r²SCAN+U run on BaCo3O6 (C2/m) finished: average phonon frequency of the Ba atoms = 92 cm-1, average phonon frequency of the Co atoms = 354 cm-1, average phonon frequency of the O atoms = 500 cm-1
r2SCAN run on scheelite-type NaIO4 (I41/a, No. 88) finished: average phonon frequency of the Na atoms = 144 cm-1, average phonon frequency of the I atoms = 230 cm-1, average phonon frequency of the O atoms = 419 cm-1
r²SCAN+rVV10 run on tetragonal Ag2WS4 (P-42m, No. 111) finished: average phonon frequency of the Ag atoms = 85 cm-1, average phonon frequency of the W atoms = 161 cm-1, average phonon frequency of the S atoms = 265 cm-1
r2SCAN run on hexagonal YMgAg (P-62m, No. 189) finished: average phonon frequency of the Y atoms = 106 cm-1, average phonon frequency of the Mg atoms = 207 cm-1, average phonon frequency of the Ag atoms = 92 cm-1
r2SCAN run on Sc3AsSe2 (Immm) finished: average phonon frequency of the Sc atoms = 179 cm-1, average phonon frequency of the As atoms = 180 cm-1, average phonon frequency of the Se atoms = 153 cm-1
r2SCAN run on rhombohedral InBS2 (R-3m, No. 166) finished: average phonon frequency of the In atoms = 52 cm-1, average phonon frequency of the B atoms = 594 cm-1, average phonon frequency of the S atoms = 272 cm-1
r²SCAN+U run on monoclinic NaUI4Cl2 (C2, No. 5) finished: average phonon frequency ⟨ω⟩ = 96 cm-1, Debye temperature from the mean lattice vibrational frequency = 184 K, largest frequency gap in the phonon band structure = 102 cm-1, zero-point vibrational energy = 17.8 meV atom⁻¹, specific heat at constant volume at 298 K = 0.231 J/g·K
r2SCAN run on tetragonal PdCuAsO (P4/nmm, No. 129) finished: average phonon frequency of the Pd atoms = 145 cm-1, average phonon frequency of the Cu atoms = 183 cm-1, average phonon frequency of the As atoms = 156 cm-1, average phonon frequency of the O atoms = 342 cm-1
r2SCAN run on monoclinic La2OSe2 (P21/c, No. 14) finished: average phonon frequency of the La atoms = 118 cm-1, average phonon frequency of the O atoms = 318 cm-1, average phonon frequency of the Se atoms = 128 cm-1
r2SCAN run on ZnPdTeO6 (P-31c) finished: average phonon frequency of the Zn atoms = 141 cm-1, average phonon frequency of the Pd atoms = 278 cm-1, average phonon frequency of the Te atoms = 249 cm-1, average phonon frequency of the O atoms = 481 cm-1
r²SCAN+U run on triclinic K2Co(SeO4)2·2H2O (P-1, No. 2) finished: average phonon frequency of the K atoms = 124 cm-1, average phonon frequency of the Co atoms = 198 cm-1, average phonon frequency of the H atoms = 1701 cm-1, average phonon frequency of the Se atoms = 331 cm-1, average phonon frequency of the O atoms = 430 cm-1
r²SCAN+U run on CePO4 (P6222) finished: average phonon frequency of the Ce atoms = 136 cm-1, average phonon frequency of the P atoms = 644 cm-1, average phonon frequency of the O atoms = 488 cm-1
r²SCAN+rVV10 run on Ag2HgGeTe4 (I-4) finished: average phonon frequency ⟨ω⟩ = 103 cm-1, Debye temperature from the mean lattice vibrational frequency = 197 K, largest frequency gap in the phonon band structure = 53 cm-1, zero-point vibrational energy = 19.1 meV atom⁻¹, specific heat at constant volume at 298 K = 0.194 J/g·K
r²SCAN+U run on Sc2CrVO6 (R3) finished: average phonon frequency of the Sc atoms = 278 cm-1, average phonon frequency of the Cr atoms = 310 cm-1, average phonon frequency of the V atoms = 298 cm-1, average phonon frequency of the O atoms = 444 cm-1
r2SCAN run on NaAl(PO4)F (C2/c) finished: average phonon frequency of the Na atoms = 210 cm-1, average phonon frequency of the Al atoms = 431 cm-1, average phonon frequency of the P atoms = 659 cm-1, average phonon frequency of the O atoms = 542 cm-1, average phonon frequency of the F atoms = 385 cm-1
r2SCAN run on orthorhombic Na3IrO4 (Cmmm, No. 65) finished: average phonon frequency of the Na atoms = 224 cm-1, average phonon frequency of the Ir atoms = 190 cm-1, average phonon frequency of the O atoms = 446 cm-1
r2SCAN run on monoclinic RbCuGaF6 (C2, No. 5) finished: average phonon frequency of the Rb atoms = 80 cm-1, average phonon frequency of the Cu atoms = 207 cm-1, average phonon frequency of the Ga atoms = 250 cm-1, average phonon frequency of the F atoms = 297 cm-1
r2SCAN run on orthorhombic YAuSnS3 (Pnma, No. 62) finished: average phonon frequency of the Y atoms = 139 cm-1, average phonon frequency of the Au atoms = 71 cm-1, average phonon frequency of the Sn atoms = 90 cm-1, average phonon frequency of the S atoms = 237 cm-1
r²SCAN+U run on orthorhombic TbCrO3 finished: average phonon frequency of the Tb atoms = 137 cm-1, average phonon frequency of the Cr atoms = 330 cm-1, average phonon frequency of the O atoms = 449 cm-1
r2SCAN run on monoclinic K2Cu2ThS4 (C2/m, No. 12) finished: average phonon frequency of the K atoms = 113 cm-1, average phonon frequency of the Cu atoms = 103 cm-1, average phonon frequency of the Th atoms = 103 cm-1, average phonon frequency of the S atoms = 224 cm-1
r2SCAN run on Ca3Sc2Si3O12 (Ia-3d) finished: average phonon frequency of the Ca atoms = 225 cm-1, average phonon frequency of the Sc atoms = 302 cm-1, average phonon frequency of the Si atoms = 574 cm-1, average phonon frequency of the O atoms = 487 cm-1
r²SCAN+rVV10 run on monoclinic ZnMnIn4S8 (Cm, No. 8) finished: average phonon frequency of the Zn atoms = 144 cm-1, average phonon frequency of the Mn atoms = 137 cm-1, average phonon frequency of the In atoms = 123 cm-1, average phonon frequency of the S atoms = 246 cm-1
r2SCAN run on D022 HfGa3 finished: average phonon frequency of the Hf atoms = 129 cm-1, average phonon frequency of the Ga atoms = 146 cm-1
r2SCAN run on orthorhombic PbPdO2 (Imma, No. 74) finished: average phonon frequency ⟨ω⟩ = 284 cm-1, Debye temperature from the mean lattice vibrational frequency = 544 K, largest frequency gap in the phonon band structure = 0 cm-1, zero-point vibrational energy = 52.8 meV atom⁻¹, specific heat at constant volume at 298 K = 0.238 J/g·K
r²SCAN+rVV10 run on SnGe3S4 (Pm) finished: average phonon frequency of the Sn atoms = 97 cm-1, average phonon frequency of the Ge atoms = 132 cm-1, average phonon frequency of the S atoms = 221 cm-1
r²SCAN+rVV10 run on rhombohedral GeTe finished: average phonon frequency of the Ge atoms = 114 cm-1, average phonon frequency of the Te atoms = 96 cm-1
r2SCAN run on orthorhombic Cu2CdGeSe2S2 (Fmm2, No. 42) finished: average phonon frequency of the Cu atoms = 114 cm-1, average phonon frequency of the Cd atoms = 96 cm-1, average phonon frequency of the Ge atoms = 196 cm-1, average phonon frequency of the Se atoms = 159 cm-1, average phonon frequency of the S atoms = 261 cm-1
r²SCAN+U run on monoclinic Ag3CrF7 (Cm, No. 8) finished: average phonon frequency ⟨ω⟩ = 224 cm-1, Debye temperature from the mean lattice vibrational frequency = 430 K, largest frequency gap in the phonon band structure = 31 cm-1, zero-point vibrational energy = 41.6 meV atom⁻¹, specific heat at constant volume at 298 K = 0.476 J/g·K
r²SCAN+rVV10 run on monoclinic C10H8MnO6 (C2/c, No. 15) finished: average phonon frequency of the Mn atoms = 182 cm-1, average phonon frequency of the H atoms = 1670 cm-1, average phonon frequency of the C atoms = 874 cm-1, average phonon frequency of the O atoms = 525 cm-1
r²SCAN+rVV10 run on monoclinic PdSeO3 (P21/m, No. 11) finished: average phonon frequency of the Pd atoms = 192 cm-1, average phonon frequency of the Se atoms = 248 cm-1, average phonon frequency of the O atoms = 468 cm-1
r2SCAN run on cubic RbF (Pm-3m, No. 221) finished: average phonon frequency of the Rb atoms = 91 cm-1, average phonon frequency of the F atoms = 168 cm-1
r2SCAN run on BaZn2As2 (P-3m1) finished: average phonon frequency of the Ba atoms = 90 cm-1, average phonon frequency of the Zn atoms = 123 cm-1, average phonon frequency of the As atoms = 153 cm-1